{"formula": "BaMg3Rh2", "sg": "Cmcm", "xc": "r2SCAN meta-GGA", "⟨q_Bader⟩(Ba) [e]": 1.05, "⟨q_Bader⟩(Mg) [e]": 1.34, "⟨q_Bader⟩(Rh) [e]": -2.53}
{"formula": "Rh3AuAl4", "sg": "P4/mmm", "xc": "r2SCAN meta-GGA", "⟨q_Bader⟩(Rh) [e]": -2.18, "⟨q_Bader⟩(Au) [e]": -1.57, "⟨q_Bader⟩(Al) [e]": 2.03}
{"formula": "BaLaPt8B2", "sg": "P6/mmm", "xc": "r2SCAN meta-GGA", "⟨q_Bader⟩(Ba) [e]": 1.31, "⟨q_Bader⟩(La) [e]": 1.75, "⟨q_Bader⟩(Pt) [e]": -0.46, "⟨q_Bader⟩(B) [e]": 0.31}
{"formula": "ZrGa", "sg": "I41/amd", "xc": "r2SCAN meta-GGA", "⟨q_Bader⟩(Zr) [e]": 1.35, "⟨q_Bader⟩(Ga) [e]": -1.35}
{"formula": "cubic NaNbO3", "xc": "r2SCAN meta-GGA", "⟨q_Bader⟩(Na) [e]": 0.91, "⟨q_Bader⟩(Nb) [e]": 2.92, "⟨q_Bader⟩(O) [e]": -1.28}
{"formula": "Mg2Ta2O7", "sg": "P-1", "xc": "r2SCAN meta-GGA", "⟨q_Bader⟩(Mg) [e]": 1.76, "⟨q_Bader⟩(Ta) [e]": 3.03, "⟨q_Bader⟩(O) [e]": -1.37}
{"formula": "Au2PuBr6", "sg": "C2/c", "xc": "r2SCAN+rVV10", "⟨q_Bader⟩(Au) [e]": 0.25, "⟨q_Bader⟩(Pu) [e]": 2.04, "⟨q_Bader⟩(Br) [e]": -0.42}
{"formula": "C18H34MgN4O14", "sg": "P-1", "xc": "r2SCAN+rVV10", "⟨q_Bader⟩(N) [e]": -1.37, "⟨q_Bader⟩(H) [e]": 0.35, "⟨q_Bader⟩(Mg) [e]": 1.78, "⟨q_Bader⟩(C) [e]": 0.55, "⟨q_Bader⟩(O) [e]": -1.30}